Computed values

Q: What does DD-r2SCAN give for Ir$_\text{Ga}$ in zinc-blende GaP (N↑ − N↓ equivalent to 1 μB at q = +1 and 0 μB at q = 0) (remark: the spin is unsure; a lower electronic state was found; such values missed their lab check)?
A: The emission width at 0 K (electron capture at charge +1) is 0.11 eV and the emission width at 0 K (hole capture at charge 0) is 0.15 eV.

Q: What does r2SCAN give for Cu$_\text{Si}$ in zinc-blende SiC (N↑ − N↓ equivalent to 3 μB at q = 0 and 2 μB at q = -1) (remark: the spin is unsure; such values missed their lab check)?
A: The emission width at 0 K (electron capture at charge 0) is 0.31 eV and the emission width at 0 K (hole capture at charge -1) is 0.31 eV.

Q: What does HSE06 give for Rh$_\text{i}$ in cubic GaAs (N↑ − N↓ equivalent to 2 μB at q = +1 and 1 μB at q = 0) (remark: such values missed their lab check)?
A: The emission width at 0 K (electron capture at charge +1) is 0.08 eV and the emission width at 0 K (hole capture at charge 0) is 0.13 eV.

Q: What does DD-r2SCAN give for Ni$_\text{Y}$ in bixbyite Y$_{2}$O$_{3}$ (at the Y site with 6 O neighbors (average distance 2.28 Å), spin moment 1 μB in the 0 charge state and 2 μB in the -1 charge state) (remark: such values missed their lab check)?
A: The emission width at 0 K (electron capture at charge 0) is 0.64 eV.

Task: estimate the DD-r2SCAN result for Ge$_\text{La}$ in hexagonal La$_{2}$O$_{3}$ (space group P-3m1) (N↑ − N↓ equivalent to 0 μB at q = +1 and 1 μB at q = 0) (remark: one charge is never the lowest (negative U); the host also self-traps holes; such values missed their lab check).
Answer: emission width at 0 K (hole capture at charge 0) 0.62 eV

Q: What does DD-r2SCAN give for N$_\text{O}$-N$_\text{O}$ in monoclinic HfO$_{2}$ (3-fold Hf-coordinated O site (mean distance 2.08 Å) and 3-fold Hf-coordinated O site (mean distance 2.08 Å), total magnetic moment 1 μB for q = +3 and 2 μB for q = +2, metastable configuration for q = +3) (remark: it has rearranged away from the named sites; the spin is unsure; the host also self-traps holes; such values missed their lab check)?
A: The emission width at 0 K (hole capture at charge +2) is 0.56 eV.

Q: What does r2SCAN give for Rh$_\text{Hf}$ in ordered Hf$_{0.5}$Zr$_{0.5}$O$_{2}$ (space group Pc) (overall spin moment 1 μB when the defect charge is -4, 0 μB when it is -5, metastable arrangement when it is -5) (remark: it has rearranged away from the named sites; one charge is never the lowest (negative U); the host also self-traps holes; such values missed their lab check)?
A: The emission width at 0 K (hole capture at charge -5) is 0.48 eV.

Task: estimate the HISS result for Al$_\text{Si}$-Si$_\text{N}$ in beta-Si$_{3}$N$_{4}$ (space group P6$_{3}$/m) (N sublattice position coordinated by 3 Si atoms, mean separation 1.73 Å, total spin magnetization 0 μB (charge state 0), 1 μB (charge state -1), metastable state of the -1 defect) (remark: one charge is never the lowest (negative U); the pair isn't bound at some charges; such values missed their lab check).
Answer: emission width at 0 K (hole capture at charge -1) 0.43 eV

Q: What does HSE06 give for Re on Al's site in wurtzite AlN (space group P63mc) (net spin 2 μB at charge +2 and 1 μB at charge +1) (remark: such values missed their lab check)?
A: The emission width at 0 K (electron capture at charge +2) is 0.46 eV and the emission width at 0 K (hole capture at charge +1) is 0.46 eV.

Task: estimate the r2SCAN result for Zr on Si's site next to a vacancy of O in alpha-quartz SiO2 (space group P3221) (net spin 0 μB at charge 0 and 1 μB at charge -1) (remark: such values missed their lab check).
Answer: emission width at 0 K (hole capture at charge -1) 0.60 eV

Q: What does HISS give for Cu$_\text{Hf}$ in hafnon (HfSiO$_{4}$) (N↑ − N↓ equivalent to 3 μB at q = 0 and 2 μB at q = -1) (remark: the same atoms are lower as another defect; the spin is unsure; a lower electronic state was found; such values missed their lab check)?
A: The emission width at 0 K (electron capture at charge 0) is 0.63 eV.

Q: What does DD-r2SCAN give for Pt$_\text{Zr}$ in baddeleyite (ZrO$_{2}$) (N↑ − N↓ equivalent to 0 μB at q = 0 and 1 μB at q = -1) (remark: one charge is never the lowest (negative U); the host also self-traps holes; such values missed their lab check)?
A: The emission width at 0 K (hole capture at charge -1) is 0.64 eV.

Q: What does DD-r2SCAN give for Ga$_\text{Si}$-Fe$_\text{i}$ in Si-I (N↑ − N↓ equivalent to 4 μB at q = +1 and 3 μB at q = 0) (remark: such values missed their lab check)?
A: The emission width at 0 K (electron capture at charge +1) is 0.09 eV.

Q: What does HISS give for C$_\text{O}$ in wurtzite ZnO (space group P6$_{3}$mc) (N↑ − N↓ equivalent to 3 μB at q = +1 and 2 μB at q = 0) (remark: one charge is never the lowest (negative U); such values missed their lab check)?
A: The emission width at 0 K (hole capture at charge 0) is 0.40 eV.

Q: What does r2SCAN give for Cu on Ti's site in rutile TiO2 (space group P42/mnm) (net spin 1 μB at charge -2 and 0 μB at charge -3) (remark: depends on the cell's size; the host also self-traps holes; such values missed their lab check)?
A: The emission width at 0 K (hole capture at charge -3) is 0.45 eV.

Task: estimate the HISS result for S$_\text{C}$-V$_\text{C}$ in C (space group Fd-3m) (N↑ − N↓ equivalent to 0 μB at q = 0 and 1 μB at q = -1) (remark: such values missed their lab check).
Answer: emission width at 0 K (electron capture at charge 0) 0.35 eV and emission width at 0 K (hole capture at charge -1) 0.34 eV

Task: estimate the DD-r2SCAN result for Co$_\text{Si}$ in sinoite (Si$_{2}$N$_{2}$O) (N↑ − N↓ equivalent to 4 μB at q = -1 and 3 μB at q = -2) (remark: such values missed their lab check).
Answer: emission width at 0 K (electron capture at charge -1) 0.58 eV and emission width at 0 K (hole capture at charge -2) 0.59 eV

Q: What does r2SCAN give for Ru$_\text{Ti}$ in tetragonal TiSrO$_{3}$ (space group I4/mcm) (N↑ − N↓ equivalent to 3 μB at q = +1 and 2 μB at q = 0) (remark: depends on the cell's size; may include a distortion of the host itself; such values missed their lab check)?
A: The emission width at 0 K (hole capture at charge 0) is 0.49 eV.

Q: What does HSE06 give for Pt$_\text{Al}$ in α-Al$_{2}$O$_{3}$ (N↑ − N↓ equivalent to 1 μB at q = -2 and 0 μB at q = -3) (remark: one charge is never the lowest (negative U); such values missed their lab check)?
A: The emission width at 0 K (hole capture at charge -3) is 0.61 eV.

Task: estimate the HSE06 result for C$_\text{B}$ in c-BN (N↑ − N↓ equivalent to 1 μB at q = 0 and 0 μB at q = -1) (remark: one charge is never the lowest (negative U); such values missed their lab check).
Answer: emission width at 0 K (hole capture at charge -1) 0.81 eV

Task: estimate the HSE06 result for Cd$_\text{Ga}$ in beta-Ga$_{2}$O$_{3}$ (at the Ga site with 6 O neighbors (average distance 2.00 Å), spin moment 2 μB in the +1 charge state and 1 μB in the 0 charge state) (remark: such values missed their lab check).
Answer: emission width at 0 K (electron capture at charge +1) 0.45 eV

Q: What does HSE06 give for In$_\text{P}$ in zinc-blende InP (N↑ − N↓ equivalent to 1 μB at q = -1 and 0 μB at q = -2) (remark: such values missed their lab check)?
A: The emission width at 0 K (hole capture at charge -2) is 0.14 eV.

Task: estimate the HISS result for Co on Ge's site in rutile GeO2 (space group P42/mnm) (net spin 2 μB at charge -1 and 3 μB at charge -2, in a metastable form at charge -1) (remark: a lower electronic state was found; such values missed their lab check).
Answer: emission width at 0 K (hole capture at charge -2) 0.68 eV